At the DFT-PBEsol level, Cu5Ge (R32) shows a lowest optical phonon at the zone centre (negative if imaginary) of 108.4 cm⁻¹, a resistivity from phonons at 300 K (in the basal plane) of 8.936 μΩ cm, a resistivity from phonons at 300 K (along c) of 8.126 μΩ cm, an electron-phonon coupling constant λ of 0.297 and an electrons' mean free path at 300 K of 13.41 nm.